DFT results

compound, case, theory, remark, average distance between the defect Si atom and 4 neighboring C atoms [Å]
3C-silicon carbide, "interstitial Si, 3C, q = +2, Td", RPBE at r2SCAN's lattice, the ground state's spin is unsure; another spin is lower in r2SCAN, 1.839